Simulation summary

tetragonal IrV2O6 (space group P42/mnm) | r2SCAN | net magnetic moment: 0.11 μB per atom
Hf5Zn4 (space group I4/mmm), (100) surface | r2SCAN | surface energy: 2.14 J/m²